Simulation summary

Sc₂Ba₂O₅ [P4/mmm, tetragonal], at 9 GPa by DFT (LDA) (remark: without LO-TO splitting) => maximum zone-center phonon frequency (no LO-TO splitting) 827 cm-1
Ga₂Na₆As₃P [Cm, monoclinic], lattice fixed to that of Na₆Al₂As₃P by DFT-PBEsol (remark: without LO-TO splitting) => maximum zone-center phonon frequency (no LO-TO splitting) 289 cm-1
SnZn₂Mg₂GeO₈ [C2/m, monoclinic] by DFT-PBEsol (remark: without LO-TO splitting) => maximum zone-center phonon frequency (no LO-TO splitting) 659 cm-1
GaAl₂Zr₆C₃ [C2/m, monoclinic] by PET-OMAD-S (machine-learned potential) (remark: without LO-TO splitting) => maximum zone-center phonon frequency (no LO-TO splitting) 599 cm-1
kesterite ZnAg₂SiS₄ by DFT-HSE06 (remark: without LO-TO splitting) => maximum zone-center phonon frequency (no LO-TO splitting) 504 cm-1
ZnIr₃Sc₂ [P3̄m1, trigonal] by DFT-HSE06 (remark: without LO-TO splitting) => maximum zone-center phonon frequency (no LO-TO splitting) 296 cm-1
Sr₂OPo [P4/nmm, tetragonal] by GAM (remark: without LO-TO splitting) => maximum zone-center phonon frequency (no LO-TO splitting) 364 cm-1
Ga₂Cu₂SO₃ [Cm, monoclinic] by SevenNet-0 (machine-learned potential) (remark: without LO-TO splitting) => maximum zone-center phonon frequency (no LO-TO splitting) 570 cm-1
Cd₄SSe₂Te [P4̄m2, tetragonal] by DFT-PBEsol (remark: without LO-TO splitting) => maximum zone-center phonon frequency (no LO-TO splitting) 250 cm-1
NaGeO6I [P312], -3% biaxial strain in the (0001) plane, other dimensions held by DFT-r2SCAN (remark: without LO-TO splitting) => maximum zone-center phonon frequency (no LO-TO splitting) 750 cm-1
WScBaNaO₆ [F4̄3m, cubic] by DFT-HSE06 (remark: without LO-TO splitting) => maximum zone-center phonon frequency (no LO-TO splitting) 899 cm-1
BaAs₃ [C2/m, monoclinic] by DFT-r2SCAN (remark: without LO-TO splitting) => maximum zone-center phonon frequency (no LO-TO splitting) 251 cm-1
Ca2IrH5 [I4mm], on the lattice of Sr2IrH5 by vdW-DF-C09 (remark: without LO-TO splitting) => maximum zone-center phonon frequency (no LO-TO splitting) 1935 cm-1
Sc₂SiGeSe₆ [R3, rhombohedral] by rVV10 (remark: without LO-TO splitting) => maximum zone-center phonon frequency (no LO-TO splitting) 428 cm-1
ZrIn6 [Fm-3m] by MACE-MPA-0 (machine-learned potential) (remark: without LO-TO splitting) => maximum zone-center phonon frequency (no LO-TO splitting) 172 cm-1
In₂Zn₂RhPdTi₂ [P4̄m2, tetragonal] by PET-OMat-S (machine-learned potential) (remark: without LO-TO splitting) => maximum zone-center phonon frequency (no LO-TO splitting) 238 cm-1
BiZn₄CsAs₂ [P4/mmm, tetragonal] by DFT (LDA) (remark: without LO-TO splitting) => maximum zone-center phonon frequency (no LO-TO splitting) 215 cm-1
ZnSb₂ [I4₁22, tetragonal], lattice fixed to that of CdSb₂ by DFT-HSE06 (remark: without LO-TO splitting) => maximum zone-center phonon frequency (no LO-TO splitting) 174 cm-1
ZrTeS₄ [P2/m, monoclinic], shear strain of +3.6% between the [100] and [010] directions by DFT (LDA) (remark: without LO-TO splitting) => maximum zone-center phonon frequency (no LO-TO splitting) 319 cm-1
Mo₂Ti₂C₃ [C2/m, monoclinic] by DFT-HSE06 (remark: without LO-TO splitting) => maximum zone-center phonon frequency (no LO-TO splitting) 750 cm-1
RhPdSrGe₂ [I4̄m2, tetragonal] by PET-OMat-S (machine-learned potential) (remark: without LO-TO splitting) => maximum zone-center phonon frequency (no LO-TO splitting) 209 cm-1
ZnMgSSe [R3m, rhombohedral], (101̄0) in-plane biaxial strain of +3% by DFT-PBEsol (remark: without LO-TO splitting) => maximum zone-center phonon frequency (no LO-TO splitting) 362 cm-1
SnCaS₂ [P4/mmm, tetragonal] by DFT (LDA) (remark: without LO-TO splitting) => maximum zone-center phonon frequency (no LO-TO splitting) 246 cm-1
Mo₃W [Immm, orthorhombic], lattice fixed to that of TiMo₃ by DFT-PBEsol (remark: without LO-TO splitting) => maximum zone-center phonon frequency (no LO-TO splitting) 274 cm-1